[GGA-PBEsol] alpha-Pd3Nb, -1% (110) biaxial strain: lowest optical-branch frequency at the BZ center (negative for an imaginary mode) = 154.4 cm^-1
[GGA-PBEsol] rhombohedral Al3B2As5 (No. 160), -2.4% (10-10) biaxial strain: lowest optical-branch frequency at the BZ center (negative for an imaginary mode) = 40.46 cm^-1